DFT results

With DFT (r2SCAN), we obtain for an interstitial H atom adjacent to a N substitutional on P in ZB indium phosphide (charge +1, C3v symmetry, atom: the defect's N, with 1 H and 3 In as neighbours) an on-site IFC along the stiffest principal axis (rest of the lattice fixed) of 41.9 eV/Å², an on-site IFC (intermediate axis, other atoms fixed) of 10.4 eV/Å² and a self-force constant along the softest principal axis with the rest of the lattice frozen of 10.3 eV/Å².
Calculations on the loss of one H atom from adsorbed RuH₂(PF₃)₄ to the Ru(0001) surface, leaving RuH(PF₃)₄* and H*, at an oxygen precoverage of 7.5 atoms per nm² (1.59 nm² cell) with RPBE//rev-vdW-DF2 (remark: an adsorbed state may be short-lived; it may split as it lands; the reactant is unbound in this method, so this means little) yield a barrier height from the adsorbed reactant to the transition state of 0.57 eV.
Calculations on a regular Si-N bond near the interface of nitrided SiO2 on the polar faces of 4H-SiC (1.6 Å into the amorphous SiO2 from interface 1, the Si face, (0001), of 4H-SiC against nitrided SiO2, total charge 0, reaction: Si-N + H2 → Si-H + H-N) with DFT (r2SCAN) (remark: one path at one site in one model; may include a change elsewhere in the stack; not checked against measurements) yield a forward activation energy of 2.23 eV, an energy of the transition state relative to the final state of 1.34 eV and a reaction energy of 0.89 eV.
Calculations on the reaction O-TiCl3* + H2O → O-TiCl2(OH)* + HCl (co-reactant's ligand exchange; following O-H* + TiCl4 → O-TiCl3* + HCl; the grafted Ti is bonded to one O and two OH of the surface) on α-Al₂O₃(0001) hydroxylated to 15.3 bridging OH/nm² (1.37 nm² cell) with HSE06-D3(BJ)//r²SCAN+rVV10 (remark: not checked against measurements) yield an adsorption energy prior to reaction (negative values indicate binding) of -0.75 eV, an E_rxn (non-interacting reactants to non-interacting products) of 0.29 eV, an energy change on going from infinitely separated reactants to surface-bound products, before any desorb of -0.32 eV and an energy cost of releasing the product molecule from the surface into the gas phase of 0.61 eV.
With DD-PBE0 on HSE06 geometries, we obtain for C on Ge's site next to a vacancy of Ge in diamond-cubic Ge (Fd-3m) (at the measured lattice, charge -1, spin 1/2, about Cs symmetry, nucleus: Ge with 4 Ge at 2.44 to 2.45 Å, 6.43 Å from the atom with the most spin) (remark: sensitive to the k-mesh; the isotropic part lacks core polarization) an isotropic ⁷³Ge hyperfine constant of -1.61 MHz and a ⁷³Ge axial hyperfine parameter b (defined by A∥ = a + 2b) of -0.79 MHz.
With DD-RSH-CAM, we obtain for a Rh substitutional on Ga in ordered Ga₀.₂₅Al₀.₇₅P (P-43m, No. 215) (an ordered alloy) (remark: a charge may not be stable) a maximum stable charge state, q_max of 2 e and a minimum stable charge state of -2 e.
Calculations on rutile TiO2 with 2 Al for Ti and 1 O vacancy in 8 formula units (lowest arrangement found, (110) film strained 50% of the way to the lattice of SnO2, space group P1) with DFT (PBEsol) (remark: not checked against measurements; the film keeps a shear from its dopants' order; its symmetry isn't settled) yield an in-plane lattice-mismatch strain via basal parameter a (negative if compressive) of 2.43 % and an in-plane strain ε_c imposed through lattice constant c (tensile > 0) of 4.48 %.
With hybrid DFT (HSE06), we obtain for Cl on O's site next to Li on Ga's site in β-Ga2O3 (C2/m) (charge +1, spin 1, on the Ga site with 4 O at a mean 1.84 Å and the O site with 3 Ga at a mean 1.91 Å, about Cs symmetry) a total chlorine spin population of 0.02 electrons, a total gallium spin population of -0.04 electrons, a total lithium spin population of -0.01 electrons and a total oxygen spin population of 2.03 electrons.
With PBEsol on rescaled r²SCAN geometries, we obtain for nitrogen trapped by the molybdenum vacancy in Mo₂C (dimolybdenum carbide) (Pbcn, No. 60) (N next to 5 Mo, host C displaced off the lattice sites) (remark: not checked against measurements; the lowest interstitial has a host atom off its site, which may take a high barrier to reach; in the undisturbed crystal it would dissolve less, bind to vacancies more strongly and perhaps move faster) an E_b of interstitial N to the vacancy (no ZPE, E_b > 0 for attraction) of 1.01 eV and a N–vacancy binding energy (relative to interstitial N, positive for attraction, with r2SCAN ZPE correction) of 1.01 eV.
With r²SCAN+rVV10, we obtain for a gain peak (mostly the symmetric N-H stretch of weakly hydrogen-bonded NH2 bonded to Hf and Si) in the infrared difference spectrum (after less before, reacting groups only, field normal to the surface, 20 cm-1 line width) of the step N-HfCl2(NH2)* + NH3 → N-HfCl(NH2)2* + HCl (earlier: HfCl4 binds at N-H and loses Cl as HCl, then NH3 replaces the grafted group's Cl with NH2, releasing HCl) on β-Si₃N₄(0001) surface terminated with 6.0 NH₂ and 6.0 NH per nm² (1.5 nm² cell) (remark: not checked against measurements; the product may have lower forms) an IR intensity increase ΔI per cell, as one line of the same peak height of 24 km/mol.
Calculations on Bi on Se's site in GeAsSe (Pnna) with DD-RSH-CAM yield a nearest-neighbour Bi–Ge distance, charge state -1 of 2.65 Å and a displacement of Bi from the lattice site in charge state -1 of 0.42 Å.
Calculations on a 4-atom Nb cluster on a free monolayer of MoS2, with one top S in 16 missing (unreacted with the surface) with r²SCAN+rVV10 (remark: this method missed its lab check; rests on an intact structure that is metastable against reacting with the surface; the flat form isn't level) yield an energy difference between heaped or upright and flat-lying structures (former minus latter) of 0.75 eV.
Calculations on the reaction AlH3Cl* + RuCl3* → RuHCl3* + AlH2Cl* on Al/Ru-terminated RuAl(110) with optB88-vdW//rev-vdW-DF2 (remark: this method puts whole depositions too far uphill) yield a ΔE of reaction with adsorbates at infinite separation of -1.27 eV.
Calculations on a Si atom (in SiH3; bonded to 3 H, and to N of the surface) of the adsorbed product of the step Si2H6 → SiH3* + SiH3* on clean TiN(100) (coverage 0.86 per nm²) with r²SCAN ΔSCF on r²SCAN+rVV10 geometries (remark: its lab check passed, but had no case like this; the product may have lower forms) yield a Si 2p3/2 core-level binding energy relative to E_F (calibrated against one experimental peak) of 101.82 eV.
With r²SCAN+rVV10, we obtain for H₂ on Si(111) terminated by one CH₃ group per surface Si atom (coverage 0.87 per nm², intact) a surface deformation energy of 0.00 eV, a deformation energy of the adsorbate of 0.00 eV, an interaction term of the adsorption energy, with adsorbate and surface in their deformed geometries of -0.03 eV, an adsorption energy contribution from nonlocal vdW correlation of -0.02 eV, a change in zero-point vibrational energy on adsorption of 0.02 eV and a maximum harmonic frequency of the adsorbate of 4417 cm^-1.
With HSE06 on r²SCAN geometries, we obtain for an O atom (bonded to 4 Zn; to 1 Ga and 3 Zn without the defect; 2.18 Å from the defect) at an O vacancy holding two H (charge +2; as one H on metal and a hydroxyl; the missing O was bonded to 2 Ga and 2 Zn; nearest metals Zn at 1.5 Å, Ga at 1.9 Å, Zn at 2.2 Å, Ga at 2.3 Å and Ga at 3.3 Å) in In-Ga-Zn oxide (amorphous, 1:3:2 metal atomic ratio) (remark: such values missed their lab check; a learned potential made the glass; the sign means little, as η is near 1) a ¹⁷O QCC (C_Q) of -4.00 MHz.
Calculations on the product complex of the gas-phase protolysis Ni(CH2CHCH2)Cp + CH3SH → Ni(CH2CHCH2)(CH3S) + CpH (singlet) with ωB97X-D3(BJ) yield a H–C distance (bond formed in the reaction) of 1.10 Å and a Mayer bond order (MBO) of the H–C bond created during the reaction of 0.91.
With LAK on r²SCAN geometries, we obtain for a Zn atom (bonded to 4 O; 3.82 Å from the defect) at an O vacancy with one H 4.2 Å away (charge -1; as H on metal; the missing O was bonded to 1 Ga and 3 Zn; the metals nearest to the vacant site are Zn at 1.4 Å, Zn at 1.4 Å, Zn at 1.6 Å, Zn at 3.4 Å and Zn at 3.4 Å) in amorphous In-Ga-Zn oxide (In:Ga:Zn = 1:3:6) (remark: such values missed their lab check; a learned potential made the glass; metals trap two of the electrons, and in HSE06 such forms are almost never as stable as charge +1) a ⁶⁷Zn quadrupolar coupling constant C_Q of -15.9 MHz.
Calculations on the reaction Al(hfac)(CH3)2* → Al(hfac)(CH3)* + CH3* on Al/Cu-terminated η2-CuAl(001) (axes b < c < a) (hfac: hexafluoroacetylacetonate) with RPBE//rev-vdW-DF2 (remark: this method puts whole depositions too far uphill) yield a ΔE of reaction with adsorbates at infinite separation of -0.76 eV.
Calculations on an interstitial Fe atom in WN (tungsten mononitride) (Pm-3m, No. 221) with DFT (r2SCAN) yield a Bader charge on Fe of 1.10 e, a Fe magnetic moment of 0 Bohr magnetons, a relaxation volume of 5.7 Å³ and a shortest Fe-N interatomic distance of 2.02 Å.
With DD-PBE0 on HSE06 geometries, we obtain for the Si–vacancy pair in cubic diamond (carbon) (charge -1, spin 1/2, about C2h symmetry, nucleus: Si with 6 C at 1.95 to 1.98 Å, part of the defect, 1.98 Å from the atom with the most spin) (remark: the isotropic part lacks core polarization) a ²⁹Si isotropic hyperfine coupling constant of 73.0 MHz and a b(²⁹Si) (A∥ = a + 2b) of -2.36 MHz.
With LC-ωPBE-D3(BJ)/SMD//B3LYP-D4, we obtain for the wet-etch step in which aqueous F⁻ breaks the Ge-N bond of GeF₃-NHGe(OH)₃ (a surface cluster model of surface-oxidized germanium nitride) (3 further explicit waters, etchant at 1 mol/L, associative path) (remark: this method missed its lab check; the change with temperature is unreliable) a log10 of the per-bond transition state theory rate in s⁻¹ at 80 °C in 1 M etchant of 5.2.
Calculations on an O atom (bonded to 4 Zn; 3.16 Å from the defect) at an O vacancy (charge +2; the missing O was bonded to 1 Ga and 3 Zn; nearest metals Zn at 2.3 Å, Zn at 2.4 Å, Zn at 2.6 Å, Ga at 3.0 Å and Zn at 3.4 Å) in In-Ga-Zn oxide (amorphous, 2:1:3 metal atomic ratio) with HSE06 on r²SCAN geometries (remark: such values missed their lab check; a learned potential made the glass) yield a ¹⁷O QCC (C_Q) of -3.47 MHz.
Calculations on the etch step *GeF + HCl(g) → *GeF-Cl + H (on 1 O) (HCl splitting its H-Cl bond) on fluorinated rutile GeO2(110), with 5.6 terminal F and 5.6 bridging F per nm² (1.07 nm² cell) with rev-vdW-DF2//r²SCAN+rVV10 (remark: not checked against measurements; other bonds change too; sensitive to the slab's thickness) yield an E_a (from the adsorbed state) of 2.32 eV, a TS energy relative to isolated reactants of 2.08 eV and a backward activation energy E_a,b of 0.72 eV.